First-principles data

crystal & case & method & modulus of the imaginary frequency ω‡ [cm^-1] & length of the additional Ni-Si bond between the two reactants [angstrom] & Ni–Si Mayer BO (additional inter-reactant bond) & Hirshfeld charge of the first reactant fragment [e] \\
\hline
transition state of the gas-phase ligand exchange Ni(CH2CHCH2)Cp + SiCl(CH3)3 → NiCpCl + Si(CH2CHCH2)(CH3)3 & singlet path & ωB97X-D3(BJ) & 107 & 2.38 & 0.42 & 0.18 \\